Crystal & Symmetry & Case & Theory & Remark & Result \\
\hline
CaMg2CdTe4 & I4/mmm & - & DFT-LDA & - & bulk elastic modulus 55 GPa \\
TiNbNi2Zn2 & - & (10-10) film, about 15 Å thick, with Pt for the outermost Ni & GGA-PBEsol & - & density of states within about 0.2 eV of the Fermi energy 0.705 states/eV per atom \\
O$_7$Sr$_3$Ta$_2$ & I4/mmm, no. 139 & vanadium-for-Ta substitution, 1 in 4 & GGA-PBEsol & - & ΔE$_{sub}$ -0.56 eV \\
Bi4Ge3O12 & I-43d & As substituting for Bi, 1 in 8 & r²SCAN & - & ΔE$_{sub}$ 0.77 eV \\
CrV$_5$W$_4$ & P4/mmm, no. 123 & (110) face, 4.3 Å film & HSE & - & density of states within about 0.2 eV of the Fermi energy 1.036 states/eV per atom \\
IrPt$_8$ & I4/mmm, no. 139 & (110) face, 17.6 Å film & r²SCAN & - & density of states within about 0.2 eV of the Fermi energy 1.692 states/eV per atom \\
AlB$_2$Ir$_5$Mg$_2$ & P4/mbm, no. 127 & neutral V$_{\mathrm{Ir}}$ (14-fold site), 40-atom cell & HSE & - & density of states within about 0.4 eV of the Fermi energy 0.191 states/eV per atom \\
O$_7$PbZr$_3$ & P2$_1$/m, no. 11 & N$_{\mathrm{O}}$ (site 6 of 7), 1 in 28 & r²SCAN & - & ΔE$_{sub}$ 5.58 eV \\
Al$_3$NbPt$_{12}$ & P4/mmm, no. 123 & neutral Pt$_{\mathrm{Al}}$ (site 2 of 2), 32-atom cell, from the pure elements & GGA-PBEsol & doubtful & defect formation enthalpy ΔH$_f$ 3.08 eV \\
BaBiK & - & (11-20) surface slab, about 12 Å thick & GGA-PBEsol & - & lattice parameter a 7.415 Å; b-axis lattice constant 10.49 Å; mean nearest-neighbour (NN) spacing 3.523 Å; z$_{max}$ − z$_{min}$ of the atomic positions 9.428 Å \\
MoSTe & Pmmn, no. 59 & two-dimensional crystal, 2 layers & sX-LDA & - & calculated band-gap energy 1.26 eV \\
InGaAs2 & I-42d & (110) surface, 12.5 Å film & GGA-PBEsol & - & ionisation energy 4.89 eV \\
Be$_8$OS$_7$ & Imm2, no. 44 & - & HSE & - & average nearest-neighbor distance around S (CN = 4) 2.094 Å \\
NpO$_2$F$_2$ (neptunyl(VI) fluoride) & R-3m, no. 166 & - & HISS & - & magnetic moment 0.20 μB per atom \\
As$_2$Ni$_4$Sc & P4$_2$/mnm, no. 136 & neutral V$_{\mathrm{As}}$, 28-atom cell & PBEsol+DMFT & - & maximum PM-phase persistent d-shell moment 0.118 μ_B; max. d-shell μ$_{inst}$ 1.011 μ_B \\
A15 niobium-germanium & Pm-3n, no. 223 & Re$_{\mathrm{Nb}}$, 1 in 24 & r²SCAN & - & ΔE$_{sub}$ -0.11 eV \\
SnTe2 & P63mc & I substituting for Te (site 1 of 2), 1 in 16 & r²SCAN+rVV10 & - & density of states within about 0.4 eV of the Fermi energy 0.361 states/eV per atom \\
FrKI2 & R-3m & - & HISS+SOC & - & calculated smallest direct gap 4.552 eV \\
CuRh$_8$ & I4/mmm, no. 139 & (110) face, 22.6 Å film & GGA-PBEsol & - & density of states within about 0.2 eV of the Fermi energy 1.698 states/eV per atom \\
N$_4$VW$_3$ & Pmm2, no. 25 & Bi$_{\mathrm{W}}$ (site 1 of 3), 1 in 12 & TASK & - & density of states within about 0.4 eV of the Fermi energy 0.455 states/eV per atom \\
S$_8$Sn$_3$Ti & R-3m, no. 166 & neutral Sn$_{\mathrm{i}}$, 24-atom cell, from the pure elements & TPSS & doubtful: it includes the strain energy of another functional's geometry & defect formation enthalpy ΔH$_f$ -0.53 eV \\
Fe$_5$Pt & P-1, no. 2 & - & MACE-MPA-0 (machine-learned potential) & - & volume per atom 12.7 Å³ per atom \\
ordered Sn$_{0.8}$Ge$_{0.2}$Te & R-3m, no. 166 & - & PET-MAD-S 1.6 (machine-learned potential) & - & volume per atom 31.3 Å³ per atom \\
CaO$_5$V$_2$ & P2$_1$/m, no. 11 & Se$_{\mathrm{O}}$ (next to 3 V), 1 in 20 & r²SCAN & doubtful & calculated maximum gap around the Fermi energy 1.037 eV \\
FeHf$_6$In$_2$ & P-62m, no. 189 & Pb$_{\mathrm{In}}$, 1 in 6 & DFT-LDA & doubtful: it includes the strain energy of another functional's geometry & ΔE$_{sub}$ -0.04 eV \\
ordered Tl$_2$S$_{0.5}$Se$_{0.5}$ & C2/m, no. 12 & (010) face, 6.5 Å film & vdW-DF2 & - & ionisation energy 4.48 eV \\
AlAsGa$_2$P$_2$ & Pmm2, no. 25 & neutral V$_{\mathrm{Al}}$ (next to 2 As and 2 P), 24-atom cell & r²SCAN & - & calculated maximum gap around the Fermi energy 1.174 eV; calculated gap between the highest occupied and lowest unoccupied levels 0.000 eV \\
SrS$_3$ (strontium trisulfide) & Aea2, no. 41 & (100) face, 6.7 Å film & GGA-PBEsol & - & electron affinity 3.68 eV \\
Co$_3$Ti$_4$W & P4/mmm, no. 123 & Zr$_{\mathrm{Ti}}$ (next to 4 Co, 6 Ti and 4 W), 1 in 16 & r²SCAN+SOC & - & density of states within about 0.4 eV of the Fermi energy 0.970 states/eV per atom \\
Mo$_5$Ta$_2$Ti & I4/mmm, no. 139 & neutral V$_{\mathrm{Mo}}$ (next to 8 Mo), 32-atom cell, from the pure elements & GGA-PBEsol & - & defect formation enthalpy ΔH$_f$ 4.50 eV \\
GaNiSc$_2$ & P4/mmm, no. 123 & (110) face, 9.1 Å film & r²SCAN+rVV10 & - & WF 3.86 eV \\
HgZnSe2 & I-42d & (110) surface, 8.3 Å film & HSE & - & surface energy per unit area 0.24 J/m2 \\